PBEsol+DMFT predicts that Mn substituting for Cu (site 1 of 2) in Cu3PS4 (Pmn21) (1 in 12) has a largest lasting magnetic moment of any d shell in the paramagnetic regime of 4.636 Bohr magnetons and an instantaneous d-shell moment (maximum over sites) of 4.679 Bohr magnetons.
PBEsol predicts that the (001) facet of AgAl$_3$ (Pmmn) (11.1-Å-thick slab) has an E$_{vac}$ − E$_F$ of 4.25 eV.
r2SCAN+D4 gives ordered AlP$_{0.5}$As$_{0.5}$ (R$\bar{3}$m) a formation energy per atom of -0.33 eV per atom.
HSE06 gives the (11$\bar{2}$0) facet of RbTlS (P3m1) (8.6-Å-thick slab) a valence band maximum below the vacuum level of 3.87 eV.
r2SCAN predicts that MoFe$_2$Co$_2$ (P$\bar{1}$) (remark: doubtful: the cell and its end members may not have kept one structure) has a ΔH$_{mix}$ relative to MoFe$_4$ (I4/m) and MoCo$_4$ (I4/m) of -45.76 meV per atom.
vdW-DF3-opt1 predicts that the (110) facet of MgRhNiIn (F$\bar{4}$3m) (4.4-Å-thick slab) has a density of states N(E) averaged over approximately E$_F$ ± 0.2 eV of 0.599 states/eV per atom.
AM05 predicts that SnHgS$_2$ (P$\bar{3}$m1) has a calculated E$_g$ of 0.00 eV.
r2SCAN predicts that Fe substituting for Pt in Y2PtAg (P4/mmm) (1 in 8) has a lattice parameter a of 3.540 Å, a c-axis lattice parameter of 7.160 Å, a mean dopant–neighbour distance over the 8 closest atoms of 3.022 Å and a change in cell volume per atom of -0.058 %.
HSEsol gives a (001) film of CrAl12 (about 8 Å thick) a calculated E$_g$ of 0.00 eV.
MS1 gives RbBeI$_3$ (C2/m) an average electron effective mass of 0.35 m_e.
PBEsol predicts that vanadium on the Mn site in HfMnPd$_6$ (P6$_3$/mmc) (on 1 of 4 sublattice sites) has a lattice parameter a of 5.537 Å, a c-axis lattice parameter of 8.991 Å, a mean dopant–neighbour distance over the 12 closest atoms of 2.743 Å and a change in cell volume per atom of -0.192 %.
r2SCAN+D3(BJ) gives the point defect v$_{\mathrm{Se}}$[0] (next to 3 Sn) in SnZnSe$_2$ (P6$_3$mc) (32-atom host supercell, chemical potentials taken from the elemental phases) a defect formation energy of 1.82 eV.